Crystal, Case, Method, Remark, Quadrupole coupling C_Q of ⁶⁷Zn [MHz]
amorphous InGaZnO4 of low density (5.24 g/cm³), "Zn atom (bonded to 4 O; 3.70 Å from the defect) at an O vacancy holding one H (charge -1; as H on metal; the missing O was bonded to 1 Ga and 2 Zn; nearest metals Zn at 1.6 Å, Ga at 1.7 Å, Zn at 2.1 Å, Zn at 2.8 Å and Zn at 3.7 Å)", HSE06 on r²SCAN geometries, "such values missed their lab check; a learned potential made the glass; it may ionize in a larger cell; metals trap two of the electrons, and in HSE06 such forms are almost never as stable as charge +1", 24.5